Simulation summary

Task: estimate the r2SCAN ΔSCF result for the (Hf(Zr) + F(i)) complex in monoclinic zirconium oxide (space group #14) (charge -1, atom: Hf with 7 O at 2.05 to 2.26 Å, part of the defect) (remark: such values missed their lab check, which had only other elements; the frozen core may make Hf's shifts 10 to 20% too large).
Answer: Hf 4f core-level shift with respect to Hf_Zr in the 0 charge state -0.18 eV, initial-state contribution to the Hf 4f core-level shift relative to substitutional Hf on the Zr site in charge state 0 -0.17 eV and core-hole screening contribution to the Hf 4f binding-energy shift with respect to substitutional Hf_Zr with charge 0 -0.01 eV

Q: What does PBEsol ΔSCF on r2SCAN geometries give for the (Sn(Hf) + Vac(O)) complex in baddeleyite-type hafnium dioxide (charge -2, on the O site with 3 Hf at 2.04 to 2.14 Å, atom: Hf with 6 O at 2.05 to 2.27 Å, 2.0 Å from the defect) (remark: such values missed their lab check, which had only other elements; the frozen core may make Hf's shifts 10 to 20% too large; less sure, as charge may have moved towards the hole)?
A: The Hf 4f XPS chemical shift relative to the defect-free host is -0.70 eV.

Task: estimate the PBEsol ΔSCF on r2SCAN geometries result for the (C(O) + Y(Hf)) complex in HZO (space group #7) (polar orthorhombic phase, Hf and Zr in alternate (001) planes, charge -1, on the O site with 2 Hf at 2.12 to 2.24 Å and 2 Zr at 2.15 to 2.26 Å, atom: Hf with 6 O at 2.04 to 2.22 Å and 1 C at 2.12 Å, 2.1 Å from the defect) (remark: such values missed their lab check, which had only other elements; the frozen core may make Hf's shifts 10 to 20% too large).
Answer: Hf 4f XPS chemical shift relative to the defect-free host -0.92 eV

Q: What does PBEsol ΔSCF on r2SCAN geometries give for the (Hf(Y) + Vac(Y)) complex in C-type yttrium(III) oxide (charge -2, on the Y site with 6 O at 2.28 Å and the Y site with 6 O at 2.25 to 2.33 Å, atom: Hf with 6 O at 1.99 to 2.26 Å, part of the defect) (remark: such values missed their lab check, which had only other elements; the frozen core may make Hf's shifts 10 to 20% too large)?
A: The Hf 4f core-level shift with respect to Hf_Y in the +1 charge state is -1.03 eV.

Task: estimate the r2SCAN ΔSCF on HSE06 geometries result for a Hf atom (bonded to 6 O at 1.99 to 2.24 Å; 2.1 Å from the defect's centre; 1.1 Å into the monoclinic HfO2 from the interface) at an O vacancy (charge +2; 0.6 Å into the amorphous SiO2 from the interface) in a stack of monoclinic HfO2(001) on amorphous SiO2 (remark: atoms' shifts narrowly missed their lab check; one small model of the interface; the frozen core made Hf's shifts 21% too large in test molecules).
Answer: Hf 4f chemical shift relative to the same atom in the absence of the defect 0.92 eV

Task: estimate the r2SCAN ΔSCF on HSE06 geometries result for a Hf atom (bonded to 6 O at 1.92 to 2.62 Å; 2.4 Å from the defect's centre; 1.3 Å into the orthorhombic Hf0.5Zr0.5O2 from the interface) at an O vacancy (charge -2; 3.0 Å into the orthorhombic Hf0.5Zr0.5O2 from the interface) in a stack of orthorhombic-phase (100) Hf0.5Zr0.5O2 on top of a-SiO2 (remark: atoms' shifts narrowly missed their lab check; one small model of the interface; the alloy is an ordered stand-in; the frozen core made Hf's shifts 21% too large in test molecules).
Answer: Hf 4f chemical shift relative to the same atom in the absence of the defect -1.44 eV

Q: What does HSE06 ΔSCF give for a Hf atom (bonded to 5 O at 1.93 to 2.17 Å; 2.2 Å from the defect's centre; 0.8 Å into the amorphous SiO2 from the SiO2/Hf0.5Zr0.5O2 interface nearest the channel's lower face) at an O vacancy (charge 0; 0.8 Å into the amorphous SiO2 from the SiO2/Hf0.5Zr0.5O2 interface nearest the channel's lower face) in a stack of Si(001)/SiO2/Hf0.5Zr0.5O2 stack (remark: atoms' shifts narrowly missed their lab check; one small model of the interface; atoms move off their sites; a final state kept from drawing electrons into an empty level; the frozen core made Hf's shifts 21% too large in test molecules; includes this model's interface dipole)?
A: The Hf 4f binding energy shift relative to the average inside the defect-free amorphous Hf0.5Zr0.5O2 is 0.22 eV.

Q: What does r2SCAN ΔSCF on HSE06 geometries give for a Hf atom (bonded to 6 O at 1.98 to 2.15 Å; 2.5 Å from the defect's centre; 1.2 Å into the amorphous HfO2 from the interface) at an O vacancy with added H (charge +3; 1.0 Å into the amorphous HfO2 from the interface) in a stack of amorphous HfO2 film on amorphous InGaZn4O7 (remark: atoms' shifts narrowly missed their lab check; one small model of the interface; includes a wider rearrangement of the stack; atoms move off their sites; the passivant doesn't stay bonded at the defect; the frozen core made Hf's shifts 21% too large in test molecules)?
A: The Hf 4f chemical shift relative to the same atom in the absence of the defect is 0.33 eV.

Task: estimate the PBEsol ΔSCF on HSE06 geometries result for a Hf atom (bonded to 6 O at 1.97 to 2.53 Å; 1.9 Å from the defect's centre; 1.1 Å into the amorphous HfO2 from the SiO2/HfO2 interface nearest the channel's upper face) at an O vacancy (charge 0; 0.9 Å into the amorphous HfO2 from the SiO2/HfO2 interface nearest the channel's upper face) in a stack of Si(110)/SiO2/HfO2 stack (remark: atoms' shifts narrowly missed their lab check; one small model of the interface; without the defect, a final state kept from drawing electrons into an empty level; a final state kept from drawing electrons into an empty level; the frozen core made Hf's shifts 21% too large in test molecules).
Answer: Hf 4f chemical shift relative to the same atom in the absence of the defect -0.37 eV, initial-state component of the Hf 4f CLS vs. the same atom in the defect-free cell 0.01 eV and final-state contribution to the Hf 4f core-level shift relative to the same atom without the defect -0.38 eV

Task: estimate the HSE06 ΔSCF result for a Hf atom (bonded to 5 O at 2.00 to 2.13 Å and 1 F at 2.35 Å; bonded to the added F; 3.3 Å into the amorphous HfO2 from the interface) at an O vacancy with added F (charge +1; 2.3 Å into the amorphous HfO2 from the interface) in a stack of amorphous HfO2 film on amorphous In2O3 (remark: atoms' shifts narrowly missed their lab check; one small model of the interface; the frozen core made Hf's shifts 21% too large in test molecules).
Answer: Hf 4f chemical shift relative to the same atom in the absence of the defect 0.35 eV

Task: estimate the HSE06 ΔSCF on r2SCAN geometries result for Hf on La's site next to Sr on La's site in hexagonal La2O3 (space group P-3m1) (charge 0, on the O site with 4 La at 2.37 to 2.45 Å, atom: Hf with 6 O at 2.08 to 2.20 Å, part of the defect) (remark: such values missed their lab check, which had only other elements; the frozen core may make Hf's shifts 10 to 20% too large).
Answer: Hf 4f core-level shift with respect to Hf_La in the +1 charge state -0.14 eV

Task: estimate the r2SCAN ΔSCF result for Hf on Al's site next to Zr on Al's site in α-Al2O3 (space group R-3c) (charge 0, atom: Hf with 6 O at 2.06 to 2.15 Å and 1 Zr at 2.60 Å, part of the defect) (remark: such values missed their lab check, which had only other elements; the frozen core may make Hf's shifts 10 to 20% too large; less sure, as charge may have moved towards the hole).
Answer: Hf 4f core-level shift with respect to Hf_Al in the +1 charge state -2.85 eV and core-hole screening contribution to the Hf 4f binding-energy shift with respect to substitutional Hf_Al with charge +1 -0.55 eV

Q: What does PBEsol ΔSCF on r2SCAN geometries give for a Hf atom (bonded to 4 O at 1.97 to 2.08 Å, 1 Pt at 2.67 Å and 1 N at 2.74 Å; bonded to the added N; 2.5 Å into the monoclinic HfO2(010) from the electrode's outer plane) at interstitial N (1.2 Å outside the electrode's outer plane) in a stack of m-HfO2(010) sandwiched by Pt(111) electrodes (remark: atoms' shifts narrowly missed their lab check; one small model of the interface; the shift's zero is unsure by a few tenths of an eV; the frozen core made Hf's shifts 21% too large in test molecules)?
A: The Hf 4f XPS chemical shift relative to the average binding energy 3–5.5 Å from the metal electrode in defect-free monoclinic HfO2(010) is -0.37 eV, the initial-state binding-energy shift ΔE_init of Hf 4f w.r.t. the site average in pristine m-HfO2(010) at a distance of 3 to 5.5 Å from the metal is 0.07 eV and the final-state contribution to the Hf 4f core-level shift relative to the average line 3 to 5.5 Å from the metal in defect-free monoclinic HfO2(010) is -0.44 eV.

Task: estimate the r2SCAN ΔSCF result for a Hf atom (bonded to 6 O at 1.98 to 2.28 Å; bonded to the added O; 3.0 Å into the amorphous HfO2 from the electrode's outer plane) at interstitial O (1.9 Å into the amorphous HfO2 from the electrode's outer plane) in a stack of TaN(001)–amorphous HfO2–TaN(001) junction with O added at an areal density of 4.8 nm⁻² (remark: atoms' shifts narrowly missed their lab check; one small model of the interface; the stack has a lower, rebuilt form; includes a wider rearrangement of the stack; without the defect, a final state screened by an electron from the metal, up to 1 eV under the poorly screened one; a final state screened by an electron from the metal, up to 1 eV under the poorly screened one; the frozen core made Hf's shifts 21% too large in test molecules).
Answer: Hf 4f chemical shift relative to the same atom in the absence of the defect -0.09 eV